First-principles data

DFT (LDA) run on Na2AgIn3S6 (C2/m, No. 12) (remark: doubtful: it includes the strain energy of another functional's geometry) finished: ΔH_f = -0.8 eV/atom
SCAN run on Th2S3-type Ti2O3 (Pnma, No. 62) (remark: doubtful: it includes the strain energy of another functional's geometry) finished: ΔH_f = -3.2 eV/atom; vs measured: Ti2O3 (β, R-3c): formation enthalpy = -1520.9 kJ/mol (298 K)
rev-vdW-DF2 run on ordered Ta0.25Nb0.75N (Pmm2, No. 25) finished: density of states N(E) averaged over approximately E_F ± 0.4 eV = 0.200 states/eV per atom
SevenNet-0 (machine-learned potential) run on RhIrO4 (100) surface (Cmmm, No. 65), d_slab = 12.8 Å finished: surface energy = 1.0 J/m2
DFT-PBEsol run on ZrTiSi2 (Pmn21), (010) surface, 20.1 Å film finished: density of states N(E) averaged over approximately E_F ± 0.2 eV = 0.477 states/eV per atom
DFT-PBEsol run on W2MoSi6 (C222, No. 21) finished: unit cell dimension a = 4.573 Å, lattice parameter b = 7.930 Å, lattice constant c = 6.590 Å, density ρ = 8.784 g cm⁻³, mean nearest-neighbor separation = 2.555 Å, shortest interatomic contact = 2.548 Å
WC run on awaruite (Ni3Fe), (111) face, d_slab = 8.0 Å finished: density of states N(E) averaged over approximately E_F ± 0.2 eV = 0.778 states/eV per atom, highest spin magnetic moment among all atomic sites = 2.962 μ_B
vdW-DF-C09 run on NaSnN (11-20) surface (P6_3mc, No. 186), d_slab = 10.0 Å finished: electron affinity = 2.5 eV
DFT-PBEsol run on 2H-CuInO2 (P63/mmc), neutral Cu vacancy, 32-atom cell finished: highest spin magnetic moment among all atomic sites = 0.113 μ_B
WC+SOC run on zincblende GaAs (110) surface, d_slab = 16.3 Å finished: electron affinity = 4.2 eV; vs measured: electron affinity = 4.07 eV (single crystal, (110) face, photoelectric threshold minus gap)
DFT (LDA) run on hexagonal-diamond Ge (P6_3/mmc, No. 194), neutral native germanium interstitial, 48-atom cell, chemical potentials of the pure elements (remark: doubtful: it includes the strain energy of another functional's geometry) finished: E_f = 2.9 eV
PW91 run on S-MgCuAl2 (001) surface, d_slab = 10.7 Å finished: electron work function = 4.2 eV
DFT-PBEsol run on ordered Hf0.5Zr0.5GeO4 (Pm, No. 6) finished: electron band mass = 0.70 m_0
DFT-PBE run on Ge2Si (I-4m2, No. 119) finished: cell volume per atom = 23 A^3/atom
DFT-PBEsol run on WSi2, (101) film, about 9 Å thick finished: electron work function = 5.1 eV
PET-OMat-S+D3(BJ) (machine-learned potential) run on Mg3Zn5Se6Te2 (P1) finished: cell volume per atom = 25 A^3/atom
DFT-PBEsol run on Fe3Co2 (I4/mmm), (001) surface, 21.1 Å film finished: mean nearest-neighbor separation = 2.413 Å, height difference between the highest and lowest nuclei in the film = 19.56 Å, shortest interatomic contact = 2.386 Å
revPBE+D3(BJ) run on In6Te2Se3S (Cm, No. 8), 2D sheet, 1-layer finished: ionization energy = 5.7 eV
DFT-PBEsol run on fluorite-type CoSi2 (111) surface, d_slab = 12.3 Å finished: density of states N(E) averaged over approximately E_F ± 0.2 eV = 0.520 states/eV per atom
PET-OMat-S (machine-learned potential) run on antifluorite Be2B (Fm-3m), (111) surface, 10.6 Å film finished: surface energy = 1.5 J/m2
DFT-HSE06 run on wolframite-type NiWO4 (001) surface, d_slab = 7.4 Å finished: highest spin magnetic moment among all atomic sites = 1.726 μ_B
rev-vdW-DF2 run on ordered Hf0.75Zr0.25S0.5SeTe0.5, 2D sheet (remark: doubtful: the gap is so narrow that the bands may be crossed or inverted) finished: computed bandgap energy = 0.1 eV
DFT-PBEsol run on MnFeAuAl (F-43m, No. 216), neutral gold-site vacancy, periodic cell with 32 atoms finished: mean outward displacement of first-shell atoms from the defect site = -0.257 Å, largest host-atom relaxation distance = 0.419 Å
DFT-PBEsol run on Hg4ZnCdTe6 (C2) finished: density ρ = 8.236 g cm⁻³, mean nearest-neighbor separation = 2.709 Å, unit cell dimension a = 21.32 Å, lattice parameter b = 4.560 Å, lattice constant c = 7.641 Å, lattice parameter β (conventional cell) = 108.7 deg
DFT-PBE run on Li2IrReO6 (R-3, No. 148), neutral rhenium-site vacancy, 40-atom cell, chemical potentials of the pure elements (remark: doubtful) finished: E_f = 6.9 eV
MACE-MPA-0 (machine-learned potential) run on Sn2SiGeC4 (P-4m2), neutral Sn-on-Si antisite, 32-atom cell, from the pure elements finished: E_f = 1.9 eV
DFT-PBE run on Zn5S4Se (R3m) finished: computed maximum gap around the Fermi energy = 1.655 eV, computed occupied-unoccupied gap = 1.655 eV
PET-OMAD-S (machine-learned potential) run on B1 AlAs (001) surface, d_slab = 15.9 Å finished: surface energy = 0.5 J/m2
DFT-PBEsol run on SnGe2 (100) surface (C2/m, No. 12), hydrogen-terminated film, 18.9 Å thick finished: film thickness t between the outermost non-hydrogen atom centers = 16.65 Å, minimum pair distance r_min (H atoms omitted) = 2.445 Å
DFT-r2SCAN run on Fe2Co3Ni3 (Pmmm, No. 47), platinum replacing cobalt (next to 2 Co, 4 Fe and 6 Ni), 16.7% Pt-doped (remark: doubtful: the average over energy may be far from the value at the Fermi level itself, and can even change the other way) finished: density of states N(E) averaged over approximately E_F ± 0.4 eV = 0.624 states/eV per atom
DFT-PBEsol run on Mg2Zn5O7 (R3m, No. 160), neutral oxygen-site vacancy (site 6 of 7), 42-atom cell, chemical potentials of the pure elements (remark: doubtful: it includes the strain energy of another functional's geometry) finished: E_f = 4.5 eV
optB88-vdW run on InAlAsSb (R3m), (11-20) surface, 4.3 Å film finished: computed minimum vertical band gap = 1.618 eV